DFT results

[HSE06 on r2SCAN geometries] non-crystalline In-Ga oxide of metal composition In:Ga = 1:2, In atom (with a share of the trapped electrons; neighbours O at 2.10, 2.10 and 2.14 Å; nearest metal Ga at 2.54 Å; 4.96 Å from the defect) at interstitial H (charge -1; as a hydroxyl; nearest metals Ga at 2.4 Å, Ga at 2.4 Å, Ga at 2.5 Å, In at 2.6 Å and Ga at 3.1 Å) (remark: such values missed their lab check, which had only other elements; a learned potential made the glass; metals trap two of the electrons, and in HSE06 such forms are almost never as stable as charge +1; includes a lasting rearrangement of the glass): ¹¹⁵In C_Q = -337 MHz, EFG asymmetry parameter η = 0.74
[r²SCAN] non-crystalline In-Zn oxide of metal composition In:Zn = 1:3, O atom (bonded to 1 In and 2 Zn; to 1 In and 3 Zn without the defect; 2.91 Å from the defect) at interstitial H (charge -1; as a hydroxyl; nearest metals Zn at 2.2 Å, Zn at 2.4 Å, Zn at 2.5 Å, Zn at 2.5 Å and Zn at 2.6 Å) (remark: not checked against measurements; a learned potential made the glass; it may ionize in a larger cell; metals trap two of the electrons, and in HSE06 such forms are almost never as stable as charge +1; without the cell's charged background, about 0.2 eV higher per unit of positive charge; with the core hole its sign may differ): initial-state chemical shift of the O 1s binding energy from its mean in the defect-free film = -0.25 eV, defect-induced initial-state shift in the O 1s binding energy of the same atom = -0.70 eV
[r²SCAN] monoclinic HfO2 in P21/c, no. 14, complex of tin replacing hafnium and nitrogen replacing oxygen, most stable configuration of each charge state (remark: not checked against measurements): relaxation volume of the defect with charge +2, electron chemical potential at the VBM = 2.6 Å³, relaxation volume (charge state +2, electron reservoir at the CBM) = 4.4 Å³
[rev-vdW-DF2] I-loss step SiI3OCH(CH2N(CH3)2)(CH3)* → SiI2OCH(CH2N(CH3)2)(CH3)* + I* on the mixed Ni/Si-terminated NiSi(010) slab (axes b < a < c) (remark: not checked against measurements; the surface itself rearranges): reaction energy for separately adsorbed reactants and products = -1.71 eV
[HSE] monoclinic ZrO2, complex of a fluorine interstitial defect and titanium replacing zirconium, charge -2, spin 1/2, about C1 symmetry, nucleus: Zr with 7 O at 2.03 to 2.33 Å, 3.74 Å from the atom with the most spin (remark: hardly checked against measurements for such a metal; the isotropic part is numerically unsure by about 3 MHz; the isotropic part lacks core polarization): isotropic hyperfine parameter a for zirconium-91 = -4.62 MHz
[r2SCAN+rVV10] MoS2 in P63/mmc, no. 194, 2H structure, tensile strain applied along [0001], other strain components free to relax: effective elastic modulus of the slowest sound wave at tensile strain ε = 8.8% = 2.7 GPa
[GGA-PBEsol] Ru(0001), with a quarter layer of O in hcp hollows (2×2), band of the symmetric Ti-O stretch of O bonded to three Ru and Ti (mixed with the Ru-O stretch of O bonded to three Ru and Ti; one mode per cell) at the reacting site after the step Ti(NMe2)4 → Ti(NMe2)3* + NMe2*, 1.0 nm² cell (remark: such values missed their lab check in r2SCAN+rVV10; the product may have lower forms): harmonic wavenumber = 597 cm-1
[harmonic transition-state theory on optB88-vdW//rev-vdW-DF2] dissociation of adsorbed SiH3Cl into SiH2Cl* and H* on the Ru/Si-terminated (110) surface of CsCl-type RuSi at an O precoverage of 13.4 nm⁻², A = 0.97 nm² (remark: the same calculation in rev-vdW-DF2 missed its lab check on clean surfaces' barriers; the surface itself rearranges; the layer rearranges into a lower form than its reference; it may split as it lands; the layer has a lower arrangement that the search missed; counts from the reactant's rearranged layer; may include a further rebuilding of the surface; may be too fast, as any rise to the separated fragments isn't counted): log10(k1/s⁻¹), forward step, T = 200 °C = -6.4, log10(k1/s⁻¹), forward step, T = 300 °C = -3.4, log10(k1/s⁻¹), forward step, T = 400 °C = -1.2
[HSE] bixbyite In2O3 in Ia-3, Mo on In's site next to interstitial O, charge 0, spin 1/2, on the In site with 6 O at a mean 2.19 Å, about C1 symmetry, nucleus: In with 6 O at 2.12 to 2.22 Å, 3.66 Å from the atom with the most spin (remark: rough, as it's sensitive to the k-mesh; the isotropic part lacks core polarization): Fermi contact hyperfine parameter a of ¹¹⁵In = 39.9 MHz, b(¹¹⁵In) (A∥ = a + 2b) = 2.11 MHz
[TASK on r2SCAN geometries] ZnTe:Br (F-43m, N_Br = 5.6×10²⁰ cm⁻³, 3.12% of Te sites), neutral dopants in a periodic supercell, lattice constants fixed at the undoped r2SCAN+rVV10 values, without SOC (remark: the same calculation in HSE06 missed its lab check; the Fermi level is uncertain; the sampled k-points may miss some valleys): height of the Fermi level above the valence band top = 3.105 eV, increase in the optical gap ΔEg,opt = 0.520 eV
[r2SCAN on r2SCAN+rVV10 geometries] T-phase (P42/nmc) Hf0.5Zr0.5O2 (101) film with 6 layers of metal ions and vacuum on both sides, indices on the 3.6×3.6×5.2 Å cell, Hf/Zr in alternate planes, no passivation, 2 Sm_Hf and 1 V_O per 45 Å² supercell, dopants directly beneath the surface cation layer (remark: the same calculation in r2SCAN+rVV10 missed its lab check; the doped film is only metastable with the dopants in the middle; includes a rearrangement of a face with the dopants in the middle): E_seg relative to the middle of the film (negative means favorable) = -0.522 eV per Sm
[HSE06-D3(BJ)//r2SCAN+rVV10] α-cristobalite SiO2(101) with 4.9 Q3 silanols (single Si-OH) per nm², reaction O-Ru(C5H5)* + H2O → O-Ru(OH)* + CpH (co-reactant's ligand exchange; following O-H* + RuCp2 → O-Ru(C5H5)* + CpH; the grafted Ru is bonded to one O and one OH of the surface), surface supercell of 1.63 nm² (remark: r2SCAN+rVV10 missed its lab check on barriers; a lower path may exist; a spin crossing wasn't calculated; the product has a lower form): Ea,rev (from an intermediate) = 0.49 eV
[rev-vdW-DF2] the reaction WCl* → W* + Cl* on Si-terminated tetragonal WSi2(112) precovered with 4.8 I per nm², 1.24 nm² cell (remark: the saddle has no imaginary mode on a rigid slab; the surface itself rearranges; the layer rearranges into a higher form than its reference, and a lower one may exist): d(W–Cl) at the transition state for the bond being cleaved = 3.82 Å, Q_ads^TS (Bader, net) = -0.49 e, E_ZPE(TS) − E_ZPE(IS) = 0.00 eV
[r2SCAN-D4//ωB97X-D3(BJ)] gas-phase dissociative ionization e⁻ + AlCl(NMe2) → AlCl + NMe2⁺ (rearranged) + 2 e⁻ (remark: not checked against measurements): thermodynamic energy threshold E_thr at 0 K = 8.01 eV
[r2SCAN-D4//ωB97X-D3(BJ)] the gas-phase protolysis Pt(CH3)3Cp + N2H4 → Pt(NH2NH)(CH3)2Cp + CH4 (remark: the same calculation in ωB97M-V missed its lab check on transition metals' reaction enthalpies): H(products) − H(reactants) at 298 K = -17.9 kJ mol⁻¹
[r²SCAN] In-Ga-Zn oxide (amorphous, 3:1:2 metal atomic ratio), O atom (bonded to 2 In and 2 Zn; 3.15 Å from the defect) at an O vacancy holding two H (charge 0; as two H on metals; the missing O was bonded to 1 In and 2 Zn; nearest metals Zn at 2.0 Å, In at 2.0 Å, Zn at 2.3 Å, In at 3.2 Å and Ga at 3.5 Å) (remark: not checked against measurements; a learned potential made the glass; with the core hole its sign may differ): initial-state chemical shift of the O 1s binding energy from its mean in the defect-free film = 0.04 eV, defect-induced initial-state shift in the O 1s binding energy of the same atom = 0.07 eV